LaCa2N2(11-20) surface [R-3m] (5.5-Å-thick slab) was studied in HSE06, where its D(E) averaged from about 0.2 eV below to about 0.2 eV above EF equals 0.279 states/eV per atom.
Within r²SCAN+D3(BJ)-ATM, InCuAg2S4(100) surface [I-4] (8.4-Å-thick slab) is found to have a D(E) averaged from about 0.2 eV below to about 0.2 eV above EF of 0.424 states/eV per atom.
The (010) surface of Y3Sc7 [C2/m] (4.7 Å film) was studied in HISS, where its D(E) averaged from about 0.2 eV below to about 0.2 eV above EF equals 1.189 states/eV per atom.
The (11-20) surface of BaPdGe2 [R-3m] (6.4 Å film) was studied in PBEsol (remark: doubtful), where its D(E) averaged from about 0.2 eV below to about 0.2 eV above EF equals 0.648 states/eV per atom.
PtZrGe(11-20) surface [P63mc] (6.4-Å-thick slab) was studied in r2SCAN, where its D(E) averaged from about 0.2 eV below to about 0.2 eV above EF equals 0.739 states/eV per atom.
Within HSE06, RhNb(100) surface [Pmma] (6.8-Å-thick slab) is found to have a D(E) averaged from about 0.2 eV below to about 0.2 eV above EF of 0.903 states/eV per atom.
Within r²SCAN+SOC, CuTi6Te2(10-10) surface [P-62m] (18.3-Å-thick slab) is found to have a D(E) averaged from about 0.2 eV below to about 0.2 eV above EF of 1.111 states/eV per atom.
The (010) surface of NbVSb4 [Cm] (5.4 Å film) was studied in vdW-DF2, where its D(E) averaged from about 0.2 eV below to about 0.2 eV above EF equals 0.786 states/eV per atom.
Ag3Pt(100) surface [I4/mmm] (4.0-Å-thick slab) was studied in HSE12s+SOC, where its D(E) averaged from about 0.2 eV below to about 0.2 eV above EF equals 0.371 states/eV per atom.
Within BEEF-vdW, Al4AuSc5(101) surface [P4/mmm] (9.9-Å-thick slab) is found to have a D(E) averaged from about 0.2 eV below to about 0.2 eV above EF of 0.834 states/eV per atom.
MoW8 [I4/mmm] was studied in rev-vdW-DF2, where its D(E) averaged from about 0.2 eV below to about 0.2 eV above EF equals 0.479 states/eV per atom.
Within HSE06, InPd2Sb(001) surface [P21/c] (12.3-Å-thick slab) is found to have a D(E) averaged from about 0.2 eV below to about 0.2 eV above EF of 0.294 states/eV per atom.
Within HSE06, a (100) film of HfAu4Ga (about 7 Å thick ({110} on the underlying tetragonal axes), with Ni for the outermost Au) (remark: doubtful) is found to have a D(E) averaged from about 0.2 eV below to about 0.2 eV above EF of 0.487 states/eV per atom.
Within HSE03, the (100) surface of RuCo2CuAl4 [I4/mmm] (3.9 Å film) (remark: doubtful) is found to have a D(E) averaged from about 0.2 eV below to about 0.2 eV above EF of 0.214 states/eV per atom.
CrW8(100) surface [I4/mmm] (9.4-Å-thick slab) was studied in HISS, where its D(E) averaged from about 0.2 eV below to about 0.2 eV above EF equals 0.526 states/eV per atom.
Within HSE12, AuNiPd2(110) surface [P4/mmm] (7.9-Å-thick slab) (remark: doubtful: the cells may be in different spin or electronic states, so their differences needn't come from the stated change) is found to have a D(E) averaged from about 0.2 eV below to about 0.2 eV above EF of 0.237 states/eV per atom and a spin polarisation in the vicinity of the Fermi level of -37.17 %.